Computed values

crystal  space group  system  functional  remark  result
β-Ga2O3  C2/m  (N_O–Mg_Ga) defect complex, charge +3, spin 1/2, on the O site with 3 Ga at a mean 1.91 Å and the Ga site with 6 O at a mean 2.00 Å, about C1 symmetry, nucleus: N with 2 O at 1.34 Å and 1 Ga at 2.17 Å, part of the defect and with the most spin  DD-PBE0 on HSE06 geometries  -  isotropic part of the nitrogen-14 hyperfine tensor 46.1 MHz; axial part b of the ¹⁴N hyperfine interaction (A∥ = a_iso + 2b) 38.6 MHz; ¹⁴N quadrupole coupling constant e²qQ/h 4.42 MHz; net spin within the atom's Voronoi cell 0.639 electrons
diamond-cubic Ge  Fd-3m  Na on Ge's site, charge -3, Na relaxed off the site, like an interstitial beside a vacancy, no free-carrier scattering, 1e20 defects/cm³  r2SCAN + T-matrix and Boltzmann transport  this method missed its lab check on dopants that give free carriers; rough, as an atom is too loosely held to be harmonic  lattice thermal conductivity κ_L at 200 K 31.5 W/mK; lattice thermal conductivity κ_L at 400 K 20.0 W/mK; lattice thermal conductivity κ_L at 600 K 15.0 W/mK
aqueous Ta-O scission with OH⁻ as the etching species (TaO(OH)2-OTaO(OH)2 cluster for Ta2O5)  -  6 further explicit waters, etchant at 1 mol/L, hydrolysis  B3LYP-D4/C-PCM  this method missed its lab check; the metal has fewer neighbors than in many solids, so may react far more easily than its film; the metal may hold too few waters; ωB97M-V's barriers on metals are below measured ones; forms with a further bridge, which can be much lower, were left out  ΔG(lower → upper point) at T = 25 °C using the barrier-determining pair from ωB97M-V 52.4 kJ/mol
amorphous Ga-Zn-O with Ga:Zn = 1:1  -  Zn atom (neighbours O at 1.95, 2.00 and 2.00 Å; H at 1.73 Å; nearest metal Ga at 2.93 Å; 1.73 Å from the defect) at an O vacancy holding one H (charge +1; as H on metal; the missing O was bonded to 1 Ga and 3 Zn; nearest metals Zn at 1.7 Å, Zn at 2.0 Å, Ga at 2.1 Å, Zn at 2.9 Å and Ga at 3.4 Å)  DFT (r2SCAN)  not checked against measurements; a learned potential made the glass; without the cell's charged background, about 0.2 eV higher per unit of positive charge; with the core hole its sign may differ  initial-state Zn 1s binding energy relative to the average for zinc in the defect-free film 0.62 eV; initial-state Zn 1s core-level binding energy shift relative to the same atom in the defect-free structure 0.46 eV
2D PbSnSeTe sheet with the SnS prototype structure, Sn and Te on the upper face and Pb and Se on the lower face  -  in a form with the polar displacement turned along the zigzag axis, on the polar form's lattice  DFT (r2SCAN)  not checked against measurements  relative energy (polar phase set to zero) 8.15 meV per 4-atom cell
amorphous In-Zn oxide (In:Zn = 1:5)  -  O atom (neighbours Zn at 1.96 Å (which has 4 O), Zn at 1.97 Å (4 O), Zn at 2.09 Å (5 O), In at 2.10 Å (5 O)), defect-free, quenched sample 4  r2SCAN ΔSCF  not checked against measurements; a learned potential made the glass  E_B(O 1s) − ⟨E_B(O 1s, defect-free film)⟩ -0.41 eV
clean (0001) surface of ruthenium  -  band of the umbrella of CH3 bonded to three Ru (3 modes per cell) at the reacting site after the step AlMe2* → AlMe* + Me* (earlier: AlMe3 monomer dissociates at its bond to Me), 1.0 nm² cell  r2SCAN+rVV10  not checked against measurements; one Me had left the Al atom beforehand, which the equation doesn't show; the product may have lower forms  IR band intensity per simulation cell (electric field along the surface normal) 36 km/mol
hydrolysis of the Si–O bond in the SiO2 cluster model Si(OSiH3)(OH)2-OSiH3 by H2O in aqueous solution  -  4 further explicit waters, in pure water, associative path  ωB97M-V/C-PCM//B3LYP-D4  this method missed its lab check; in ωB97M-V/SMD it lies below a neighboring minimum, so is no barrier from that side  Gibbs free energy of TS3 (H transfer) relative to the separated reactants at 25 °C 80.2 kJ/mol
amorphous In-Ga-Zn-O (In:Ga:Zn = 2:1:3)  -  O atom (bonded to 2 In and 2 Zn; 3.69 Å from the defect) at interstitial H (charge +1; as a hydroxyl; nearest metals Zn at 2.4 Å, Ga at 2.4 Å, In at 2.4 Å, Zn at 2.6 Å and In at 2.7 Å)  HSE06 on r2SCAN geometries  such values missed their lab check; a learned potential made the glass; includes a lasting rearrangement of the glass  nuclear quadrupole coupling constant C_Q of ¹⁷O -2.80 MHz
amorphous In-Ga-O with In:Ga = 1:1  -  Ga atom (bonded to 4 O at 1.82 to 1.86 Å), defect-free, quenched sample 8  r2SCAN with semicore states  such values missed their lab check; a learned potential made the glass  gallium-71 quadrupolar coupling C_Q 18.3 MHz
MgZnO2 (Pmc21) with 3.12% of the O sites occupied by H (1.3×10²¹ cm⁻³)  -  ordered alloy, periodic array of neutral dopants, site beside 2 Mg and 2 Zn, at the undoped r2SCAN lattice, site symmetry m, no spin-orbit coupling  DFT (r2SCAN)  the same calculation in HSE06 missed its lab check; another form is close in energy, and other methods may prefer it  Burstein–Moss shift of the undoped host at the same electron concentration in the rigid-band approximation 1.109 eV; optical mass for the same number of electrons added to the frozen bands of the undoped host 0.506 mₑ; unscreened plasma frequency ħω_p (rigid-band model of the undoped host, same electron density) 1.90 eV
Ti-substituted InGaZnO4 (R3m, 25% of the Zn sublattice, 3.1×10²¹ cm⁻³)  -  crystal with Ga and Zn in separate layers, periodic array of neutral dopants, at the undoped r2SCAN lattice, site symmetry m, no spin-orbit coupling  DFT (r2SCAN)  the same calculation in HSE06 missed its lab check; another form is close in energy, and other methods may prefer it  theoretical E_g(charged) − E_g(neutral) for the undoped host with as many extra electrons in jellium -0.003 eV; absorption-edge blueshift for the pristine host with as many added electrons and a uniform compensating background 1.999 eV; optical effective mass for the same electron doping modelled by a uniform neutralising background instead of dopants 0.656 mₑ; unscreened plasma frequency of the undoped host with the same number of electrons in a jellium background 2.54 eV
wurtzite AlN  P63mc  Sc on Al's site next to a vacancy of N, charge +2, spin 1/2, about Cs symmetry, nucleus: N with 4 Al at 1.84 to 1.92 Å, 3.65 Å from the atom with the most spin, mean of 2 alike  r2SCAN on HSE06 geometries  -  ¹⁴N quadrupole coupling constant e²qQ/h 0.50 MHz; net spin within the atom's Voronoi cell 0.041 electrons
Mo substituting for Al at the coincidence interface of RuAl(110) with O-terminated α-quartz SiO2(0001)  -  substituting for Al 0.6 Å from the interface plane, one solute atom per 1.26 nm², matched at 10:6 surface cells, rotated by 0°, SiO2 strained by 1.1% and -1%  DFT (r2SCAN)  not checked against measurements; an idealized interface, with no sites tried inside the SiO2; the partner has distorted; may not be fully relaxed; the host has moments that may be an artifact; the interface was relaxed in a higher electronic state  energy change on moving the solute from a substitutional site in bulk RuAl to the segregation site 1.05 eV
Co solute at the Σ3 (112)[1-10] STGB in fcc Rh  -  one solute atom per 0.71 nm²  DFT (r2SCAN)  this method missed its lab check  E_seg at the most favorable segregation site, relative to a substitutional site in bulk Rh (negative if bound) -0.12 eV
amorphous In-Ga-Zn-O (In:Ga:Zn = 1:4:1)  -  Ga atom (bonded to 5 O; 3.42 Å from the defect) at interstitial H (charge -1; as H on metal; nearest metals In at 1.8 Å, In at 3.0 Å, Ga at 3.1 Å, Ga at 3.2 Å and Ga at 3.2 Å)  DFT (r2SCAN)  not checked against measurements; a learned potential made the glass; usually not the lowest form at this charge; includes a lasting rearrangement of the glass; without the cell's charged background, about 0.2 eV higher per unit of positive charge; with the core hole its sign may differ  initial-state Ga 1s binding energy relative to the average for gallium in the defect-free film -0.10 eV; initial-state Ga 1s core-level binding energy shift relative to the same atom in the defect-free structure -0.07 eV